When an O atom (bonded to 1 Si at 1.60 Å and 1 Ga at 1.82 Å with an angle of 126°; 2.5 Å from the defect's centre; 0.9 Å into the amorphous SiO2 from the interface at the Ga face (0001) of GaN) at a Ga dangling bond (backed by three N) with added OH (charge 0; 0.4 Å into the amorphous SiO2 from the interface at the Ga face (0001) of GaN) in a stack of SiO₂ on polar-face GaN is calculated with r2SCAN ΔSCF on HSE06 geometries (remark: atoms' shifts narrowly missed their lab check; one small model of the interface), the O 1s core-level shift with respect to the mean binding energy in the interior of a-SiO₂ without the defect is -1.28 eV.

When an O atom (bonded to H and C, and to Si of the surface) of intact adsorbed iPrOH on clean, dimerized Si₀.₅Ge₀.₅(100) with p(2x2) dimer buckling (surface coverage 0.82 nm⁻²) is calculated with PBEsol ΔSCF on r2SCAN+rVV10 geometries (remark: not checked against measurements; one random arrangement of the alloy), the core-electron binding-energy shift of O 1s relative to O bonded to H and C in isopropanol vapour is 0.65 eV.

We ran HSE06 ΔSCF on an O atom (bonded to 3 Al at 1.73 to 1.94 Å; 2.1 Å from the defect's centre; 2.4 Å into the amorphous Al2O3 from the interface) at an O vacancy (charge +2; 1.9 Å into the amorphous Al2O3 from the interface) in a stack of amorphous Al₂O₃ film on bixbyite-phase In₂O₃(001) (remark: atoms' shifts narrowly missed their lab check; one small model of the interface; includes a wider rearrangement of the stack) and found that its change in the same atom's O 1s binding energy on introducing the defect is 0.58 eV.

When an O atom (in C3H9O3Sn; bonded to C and Sn; one of 2 alike) of the adsorbed product of the step O-H* + Sn(OMe)4 → O-Sn(OMe)3* + MeOH on hydroxylated w-ZnO(0001) with a bridging OH coverage of 5.6 nm⁻² (surface coverage 0.92 nm⁻²) is calculated with HSE06 ΔSCF on r2SCAN+rVV10 geometries (remark: not checked against measurements; the slab has an unscreened polarization field; the product may have lower forms), the core-level O 1s binding-energy shift (relative to O bonded to C and Sn in gaseous Sn(OMe)4) is -3.15 eV.

When Ir on Ga's site in β-Ga2O3 in C2/m (charge 0, on the Ga site with 6 O at 1.94 to 2.07 Å, atom: O with 3 Ga at 1.88 to 2.06 Å and 1 Ir at 2.08 Å, 2.1 Å from the defect) is calculated with HSE06 ΔSCF on r2SCAN geometries (remark: such values missed their lab check), the O 1s binding energy shift with respect to the corresponding site in the pristine bulk is 0.27 eV and the O 1s XPS chemical shift vs. the mean of all oxygen sites in the defect-free crystal is 0.37 eV.

We ran r2SCAN ΔSCF on an O atom (bonded to 2 Si at 1.64 to 1.76 Å and 1 Ti at 2.17 Å; 3.0 Å from the defect's centre; 2.1 Å into the amorphous SiO2 from the electrode's outer plane) at H on O's site (2.0 Å into the amorphous SiO2 from the electrode's outer plane) in a stack of TiN(001)/a-SiO₂/TiN(001) (+1.7 O/nm²) (remark: atoms' shifts narrowly missed their lab check; one small model of the interface; the shift's zero is unsure by a few tenths of an eV) and found that its O 1s XPS peak shift toward higher binding energy relative to the mean line of defect-free a-SiO₂ at 3–5.5 Å from the metal is -0.01 eV.

When an O atom (neighbours Ga at 1.86 Å (which has 4 O), Zn at 1.96 Å (4 O), In at 2.07 Å (5 O)) in amorphous In-Ga-Zn oxide (In:Ga:Zn = 4:1:1) (defect-free, quenched sample 7) is calculated with r2SCAN ΔSCF (remark: not checked against measurements; a learned potential made the glass), the O 1s chemical shift in binding energy, referenced to the average of all O sites in the defect-free film is 0.36 eV.

We ran HSE06 ΔSCF on r2SCAN geometries on an O atom (of a hydroxyl; neighbours In at 2.22 Å (which has 5 O), Ga at 2.22 Å (6 O), In at 2.43 Å (6 O); H at 0.971 Å; 0.97 Å from the defect) at interstitial H (charge +1; as a hydroxyl; nearest metals In at 2.6 Å, Ga at 2.6 Å, In at 2.7 Å, In at 2.8 Å and In at 3.5 Å) in amorphous In-Ga-O with In:Ga = 2:1 (remark: a learned potential made the glass; without the cell's charged background, about 0.2 eV higher per unit of positive charge) and found that its O 1s chemical shift in binding energy, referenced to the average of all O sites in the defect-free film is 1.63 eV.

When an O atom (in C3NiO3; bonded to C) of the adsorbed product of the step Ni(CO)4 → Ni(CO)3* + CO* on adsorbate-free W(110) (surface coverage 0.88 nm⁻²) is calculated with r2SCAN ΔSCF on r2SCAN+rVV10 geometries (remark: not checked against measurements; the product may have lower forms; a charge-transfer final state, so the main line may lie higher), the O 1s binding energy shift relative to O bonded to C in gas-phase Ni(CO)₄ (work function of the adsorbate-free surface added) is -2.72 eV and the O 1s BE shift due to final-state effects, referenced to O bound to C in Ni(CO)₄ vapor (WF of the adsorbate-free surface added to the BE) is -2.61 eV.

When an O atom (bonded to Ga and As of the surface) of adsorbed atomic O on clean GaAs(110) (surface coverage 0.74 nm⁻²) is calculated with PBEsol ΔSCF on r2SCAN+rVV10 geometries (remark: not checked against measurements; a bond of the surface opens), the O 1s XPS peak shift in binding energy, referenced to O with 2 bonded H neighbours in H₂O vapour is -4.98 eV.

When an added O atom (bonded to 2 Si at 1.61 to 1.62 Å with an angle of 152°; 1.4 Å into the amorphous SiO2 from the Si/SiO2 interface at the channel's upper face) at interstitial O (charge 0; 1.4 Å into the amorphous SiO2 from the Si/SiO2 interface at the channel's upper face) in a stack of HfO₂-on-SiO₂ dielectric stack on the (001) surface of silicon is calculated with HSE06 ΔSCF (remark: atoms' shifts narrowly missed their lab check; one small model of the interface; atoms move off their sites), the ΔBE of O 1s (reference: mean line inside the a-SiO₂ on top of the channel, defect absent) is -0.26 eV.

When an O atom (bonded to 3 Al at 1.74 to 1.91 Å and 1 Zn at 2.05 Å; 2.4 Å from the defect's centre; 2.1 Å into the amorphous Al2O3 from the interface) at an O vacancy (charge 0; 0.1 Å into the amorphous Al2O3 from the interface) in a stack of amorphous InGaZn₄O₇ with an amorphous Al₂O₃ overlayer is calculated with r2SCAN ΔSCF on HSE06 geometries (remark: atoms' shifts narrowly missed their lab check; one small model of the interface; includes a wider rearrangement of the stack), the O 1s core-level shift with respect to the mean binding energy in the interior of a-Al₂O₃ without the defect is -0.04 eV.

We ran r2SCAN ΔSCF on an O atom (of a hydroxyl; neighbours In at 2.20 Å (which has 6 O), In at 2.21 Å (5 O); H at 1.002 Å; 1.0 Å from the defect) at interstitial H (charge +1; as a hydroxyl; nearest metals In at 2.4 Å, In at 2.6 Å, Ga at 3.0 Å, In at 3.1 Å and In at 3.3 Å) in amorphous indium gallium zinc oxide with an atomic ratio of In:Ga:Zn = 3:2:1 (remark: a learned potential made the glass; without the cell's charged background, about 0.2 eV higher per unit of positive charge) and found that its O 1s chemical shift in binding energy, referenced to the average of all O sites in the defect-free film is 0.90 eV.

When an O atom (neighbours Ga at 1.85 Å (which has 4 O), In at 2.08 Å (6 O), In at 2.14 Å (5 O), In at 2.59 Å (5 O)) in amorphous indium gallium zinc oxide with an atomic ratio of In:Ga:Zn = 3:1:1 (melt-quench model no. 8, without defects) is calculated with HSE06 ΔSCF on r2SCAN geometries (remark: not checked against measurements; a learned potential made the glass), the O 1s chemical shift in binding energy, referenced to the average of all O sites in the defect-free film is 0.69 eV.

When an O atom (bonded to S, and to Ti of the surface; one of 2 alike) of intact adsorbed SO2 on clean TiN(100) (surface coverage 0.86 nm⁻²) is calculated with PBEsol ΔSCF on r2SCAN+rVV10 geometries (remark: not checked against measurements), the O 1s binding energy shift relative to O bonded to S in gas-phase SO₂ (work function of the adsorbate-free surface added) is -6.08 eV.

When an O atom (of a hydroxyl; neighbours Ga at 1.87 Å (which has 4 O), Ga at 2.06 Å (5 O); H at 0.972 Å; 0.97 Å from the defect) at interstitial H (charge +1; as a hydroxyl; nearest metals Ga at 2.4 Å, Ga at 2.5 Å, Ga at 2.6 Å, Ga at 2.8 Å and Ga at 3.1 Å) in amorphous In-Ga oxide (In:Ga = 1:5) is calculated with HSE06 ΔSCF on r2SCAN geometries (remark: a learned potential made the glass; includes a lasting rearrangement of the glass; without the cell's charged background, about 0.2 eV higher per unit of positive charge), the O 1s chemical shift in binding energy, referenced to the average of all O sites in the defect-free film is 1.05 eV.

We ran HSE06 ΔSCF on r2SCAN geometries on an O atom (neighbours Zn at 1.94 Å (which has 4 O), Ga at 1.99 Å (5 O), Zn at 2.16 Å (5 O), In at 2.27 Å (6 O)) in amorphous indium gallium zinc oxide with an atomic ratio of In:Ga:Zn = 2:1:3 (melt-quench model no. 6, without defects) (remark: not checked against measurements; a learned potential made the glass) and found that its O 1s chemical shift in binding energy, referenced to the average of all O sites in the defect-free film is -0.66 eV.

When an O atom (bonded to 1 H at 0.97 Å, 1 Zn at 2.04 Å and 2 In at 2.12 to 2.32 Å; bonded to the added H; 5.4 Å into the amorphous InGaZnO4 from the interface) at interstitial H (charge +1; 5.8 Å into the amorphous InGaZnO4 from the interface) in a stack of amorphous HfO2 on amorphous InGaZnO4 is calculated with r2SCAN ΔSCF on HSE06 geometries (remark: atoms' shifts narrowly missed their lab check; one small model of the interface), the O 1s core-level shift with respect to the mean binding energy in the interior of a-InGaZnO₄ without the defect is 2.11 eV.

We ran HSE06 ΔSCF on an O atom (bonded to 1 H at 0.96 Å, 1 Ga at 2.07 Å, 1 In at 2.21 Å and 1 Zn at 2.29 Å; bonded to the added H; 0.9 Å into the amorphous InGaZnO4 from the interface) at an O vacancy with added H (charge +3; 0.4 Å into the amorphous InGaZnO4 from the interface) in a stack of amorphous InGaZnO₄ with an amorphous Al₂O₃ overlayer (remark: atoms' shifts narrowly missed their lab check; one small model of the interface; includes a wider rearrangement of the stack; an unsure alignment; atoms move off their sites; the passivant doesn't stay bonded at the defect) and found that its O 1s core-level shift with respect to the mean binding energy in the interior of a-InGaZnO₄ without the defect is 2.27 eV.

We ran PBEsol ΔSCF on r2SCAN+rVV10 geometries on an O atom (bonded to O, and to Pt of the surface) of intact adsorbed O2 on adsorbate-free Pt(111) (surface coverage 0.94 nm⁻²) (remark: not checked against measurements) and found that its O 1s BE shift from O with 2 bonded H neighbors in H₂O vapor (WF of the adsorbate-free surface added) is -3.24 eV.

We ran PBEsol ΔSCF on r2SCAN geometries on Ge on La's site next to interstitial O in hexagonal La2O3 in P-3m1 (charge -1, on the O site with 4 La at 2.37 to 2.45 Å, atom: O with 4 La at 2.30 to 2.63 Å and 3 O at 2.84 to 2.87 Å, part of the defect) (remark: such values missed their lab check) and found that its O 1s XPS chemical shift vs. the mean of all oxygen sites in the defect-free crystal is -0.13 eV.

We ran HSE06 ΔSCF on r2SCAN geometries on Ga on Hf's site next to La on Zr's site in HfZrO4 in Pc (polar orthorhombic phase, Hf and Zr in alternate (001) planes, charge -2, atom: O with 1 Ga at 1.88 Å, 1 Zr at 2.05 Å and 1 La at 2.27 Å, 1.9 Å from the defect) (remark: such values missed their lab check) and found that its O 1s binding energy shift with respect to the corresponding site in the pristine bulk is -0.65 eV and its O 1s XPS chemical shift vs. the mean of all oxygen sites in the defect-free crystal is -0.88 eV.

We ran HSE06 ΔSCF on r2SCAN+rVV10 geometries on an O atom (in C2H5O; bonded to C, and to Y of the surface; accepting 2 H bonds from O) of reacted EtOH (split into C2H5O (on Y) and H (on O)) on hydroxylated bixbyite Y₂O₃(111) surface with 3.1 bridging OH groups per nm² (surface coverage 0.52 nm⁻²) (remark: not checked against measurements; other products may be lower) and found that its O 1s CLS vs. O bonded to H and C in gas-phase ethanol is -4.74 eV.

We ran LAK ΔSCF on r2SCAN geometries on an O atom (neighbours Ga at 1.83 Å (which has 4 O), In at 2.08 Å (5 O), In at 2.20 Å (6 O)) in amorphous In-Ga-O with In:Ga = 1:2 (melt-quench model no. 3, without defects) (remark: not checked against measurements; a learned potential made the glass) and found that its O 1s chemical shift in binding energy, referenced to the average of all O sites in the defect-free film is -0.53 eV.

When an O atom (neighbours Zn at 1.90 Å (which has 3 O), Ga at 1.90 Å (4 O), Zn at 2.02 Å (4 O); 3.12 Å from the defect) at an O vacancy with one H 3.7 Å away (charge -1; as H on metal; the missing O was bonded to 2 Ga and 1 Zn; the metals nearest to the vacant site are Zn at 1.4 Å, In at 1.9 Å, Zn at 2.3 Å, Ga at 3.0 Å and Zn at 3.3 Å) in amorphous indium gallium zinc oxide with an atomic ratio of In:Ga:Zn = 1:1:2 is calculated with r2SCAN ΔSCF (remark: not checked against measurements; a learned potential made the glass; metals trap two of the electrons, and in HSE06 such forms are almost never as stable as charge +1; without the cell's charged background, about 0.2 eV higher per unit of positive charge), the O 1s chemical shift in binding energy, referenced to the average of all O sites in the defect-free film is 0.03 eV.

We ran LAK ΔSCF on r2SCAN geometries on an O atom (neighbours Ga at 1.84 Å (which has 4 O), Zn at 1.97 Å (3 O), In at 2.08 Å (4 O); 2.7 Å from the defect) at an O vacancy holding one H (charge +1; as H on metal; the missing O was bonded to 2 In and 1 Zn; nearest metals In at 2.0 Å, Zn at 2.1 Å, In at 2.1 Å, Zn at 2.9 Å and Ga at 3.6 Å) in amorphous indium gallium zinc oxide with an atomic ratio of In:Ga:Zn = 2:1:2 (remark: not checked against measurements; a learned potential made the glass; without the cell's charged background, about 0.2 eV higher per unit of positive charge) and found that its O 1s chemical shift in binding energy, referenced to the average of all O sites in the defect-free film is 0.32 eV.

When an O atom (in C5HF6O2; bonded to C, and to Hf of the surface) of reacted hexafluoroacetylacetone (enol) (split into C5HF6O2 (on Hf and O) and H (on O)) on clean monoclinic HfO₂(001) surface (surface coverage 0.95 nm⁻²) is calculated with PBEsol ΔSCF on r2SCAN+rVV10 geometries (remark: not checked against measurements; the surface is metastable, as it has a lower form; other products may be lower), the O 1s chemical shift relative to O bonded to C in gas-phase Hhfac is -1.85 eV.

We ran PBEsol ΔSCF on HSE06 geometries on an O atom (bonded to 1 H at 0.96 Å, 1 Ga at 1.85 Å and 1 Zn at 2.10 Å; bonded to the added H; 1.9 Å into the amorphous InGa3Zn2O8 from the interface) at a Ga vacancy with added H (charge -2; 1.6 Å into the amorphous InGa3Zn2O8 from the interface) in a stack of amorphous InGa₃Zn₂O₈ with an amorphous Al₂O₃ overlayer (remark: atoms' shifts narrowly missed their lab check; one small model of the interface; includes a wider rearrangement of the stack; atoms move off their sites) and found that its O 1s core-level shift with respect to the mean binding energy in the interior of a-InGa₃Zn₂O₈ without the defect is 1.34 eV, its initial-state (IS) core-level shift ΔEIS of O 1s, with the mean binding energy inside the defect-free amorphous InGa₃Zn₂O₈ taken as zero is 0.48 eV and its final-state contribution to the O 1s core-level shift relative to the mean line inside defect-free amorphous InGa₃Zn₂O₈ is 0.86 eV.

We ran r2SCAN ΔSCF on HSE06 geometries on an O atom (bonded to 2 Si at 1.62 Å with an angle of 128°; 2.5 Å from the defect's centre; 3.6 Å into the amorphous SiO2 from the interface) at interstitial H (charge 0; spin moment 1 μB; 1.8 Å into the amorphous SiO2 from the interface) in a stack of Si₀.₅Ge₀.₅(001)/SiO₂ heterostructure with the Si₀.₅Ge₀.₅ epitaxially strained to Si (remark: atoms' shifts narrowly missed their lab check; one small model of the interface; the alloy is an ordered stand-in; the mean of any spin-split line) and found that its O 1s core-level shift with respect to the mean binding energy in the interior of a-SiO₂ without the defect is -0.40 eV.

We ran r2SCAN ΔSCF on an O atom (of a hydroxyl; neighbours Ga at 1.92 Å (which has 5 O), Zn at 2.17 Å (5 O), Zn at 2.31 Å (5 O); H at 0.984 Å; 0.98 Å from the defect) at interstitial H (charge -1; as a hydroxyl; nearest metals Ga at 2.5 Å, Zn at 2.5 Å, Ga at 2.5 Å, Ga at 2.5 Å and Ga at 2.7 Å) in amorphous indium gallium zinc oxide with an atomic ratio of In:Ga:Zn = 1:4:1 (remark: a learned potential made the glass; metals trap two of the electrons, and in HSE06 such forms are almost never as stable as charge +1; includes a lasting rearrangement of the glass; without the cell's charged background, about 0.2 eV higher per unit of positive charge) and found that its O 1s chemical shift in binding energy, referenced to the average of all O sites in the defect-free film is 0.38 eV.

When Ge(Al)–La(Al) in α-Al₂O₃ (charge -1, atom: O with 2 Al at 1.79 to 1.90 Å, 1 La at 2.13 Å and 1 Ge at 2.20 Å, 2.1 Å from the defect) is calculated with PBEsol ΔSCF on r2SCAN geometries (remark: such values missed their lab check), the ΔEB(O 1s) relative to the perfect crystal is -1.57 eV.

When an O atom (bonded to C, and to Cu of the surface) of intact adsorbed HCOOH on bare Cu(100) (coverage 0.99 per nm²) is calculated with RPBE ΔSCF on r2SCAN+rVV10 geometries (remark: not checked against measurements), the O 1s binding energy shift relative to O bonded to C in gas-phase HCOOH (work function of the adsorbate-free surface added) is -2.15 eV.